Simulation summary

## Au2SiS3 (P-1), (-121) surface
DFT-r2SCAN results
E_surf: 0.33 J/m2

## orthorhombic Sc₃Si₂S (001) surface (Pmmn, #59)
DFT-r2SCAN results
E_surf: 0.58 J/m2

## orthorhombic Ga₂BeGeN₄ (210) surface (Pmn2₁, #31)
DFT-r2SCAN results
E_surf: 1.90 J/m2

## monoclinic VAl₃O₆ (001) surface (P2/c, #13)
r²SCAN+U results
E_surf: 1.67 J/m2

## chalcopyrite zinc silicon nitride (100) surface
DFT-r2SCAN results
E_surf: 2.76 J/m2

## orthorhombic WScC₂ (102) surface (Pnma, #62)
DFT-r2SCAN results
E_surf: 1.99 J/m2

## monoclinic Ta₂₉AsN₅₀ (130) surface (Cm, #8)
DFT-r2SCAN results
E_surf: 1.47 J/m2

## trigonal In₁₁ZnN₁₂ (0001) surface (P31m, #157)
DFT-r2SCAN results
E_surf: 1.57 J/m2

## Ag4CdAl3 (P3m1), (01-11) surface
DFT-PBEsol results
E_surf: 0.95 J/m2

## rhombohedral zinc tin diphosphide (0001) surface (R3̄m, #166)
r²SCAN+rVV10 results
E_surf: 0.16 J/m2

## tetragonal BiAu₃Pt₂Pd₄ (101) surface (I4/mmm, #139)
r²SCAN+rVV10 results
E_surf: 1.69 J/m2

## trigonal CaGe₄ (0001) surface (P3̄m1, #164)
DFT-r2SCAN results
E_surf: 0.93 J/m2

## tetragonal TiGeSb (001) surface (P4/nmm, #129)
DFT-r2SCAN results
E_surf: 0.89 J/m2

## orthorhombic MgRb₂H₄ (010) surface (Pnma, #62)
DFT-r2SCAN results
E_surf: 0.22 J/m2

## trigonal SnSc₂CsTe₂ (011̄2) surface (P3̄m1, #164)
DFT-r2SCAN results
E_surf: 0.33 J/m2

## rhombohedral Ir₃PtPb₄O₁₄ (202̄5) surface (R3̄m, #166)
DFT-r2SCAN results
E_surf: 1.18 J/m2

## cubic PdMgSe (210) surface (F4̄3m, #216)
DFT-r2SCAN results
remark: perhaps lowered by a distortion
E_surf: 0.47 J/m2

## cubic Ru₁₅NbTi₁₆ (210) surface (Fm3̄m, #225)
DFT-r2SCAN results
E_surf: 3.01 J/m2

## TmZrGa4 (C2/m), (11-1) surface
DFT-r2SCAN results
E_surf: 1.28 J/m2

## orthorhombic IrOsLaB₂ (110) surface (Fdd2, #43)
DFT-r2SCAN results
E_surf: 1.76 J/m2

## double perovskite UZnBa₂O₆ (100) surface
DFT-r2SCAN results
E_surf: 0.96 J/m2

## orthorhombic Ga₄AsPS₃ (130) surface (Pca2₁, #29)
r²SCAN+rVV10 results
remark: perhaps lowered by a distortion
E_surf: 0.68 J/m2

## rhombohedral BiSn₂Sr (101̄7) surface (R3̄m, #166)
r²SCAN+rVV10 results
E_surf: 0.57 J/m2

## cubic CdTb₂Te₄ (100) surface (Fd3̄m, #227)
DFT-r2SCAN results
remark: may be polar
E_surf: 0.47 J/m2

## Pd2CuB (Cmcm), (021) surface
DFT-r2SCAN results
E_surf: 1.49 J/m2

## MgCuAs (F-43m), (331) surface
DFT-r2SCAN results
E_surf: 0.78 J/m2

## orthorhombic AlYGeO₅ (201) surface (Pbam, #55)
DFT-r2SCAN results
E_surf: 1.34 J/m2

## orthorhombic Al₂GaN₃ (110) surface (Cmc2₁, #36)
DFT-r2SCAN results
E_surf: 2.25 J/m2

## BaLa2O4 (Pnma), (101) surface
r²SCAN+rVV10 results
E_surf: 1.06 J/m2

## tetragonal Ir₆Ba₂Na₃B₆ (001) surface (I4/mmm, #139)
r²SCAN+rVV10 results
E_surf: 0.28 J/m2

## Zn2GeSiAs4 (I-4), (110) surface
DFT-r2SCAN results
E_surf: 0.74 J/m2

## orthorhombic Cd₂HgCs₂Te₄ (001) surface (Ibam, #72)
r²SCAN+rVV10 results
E_surf: 0.28 J/m2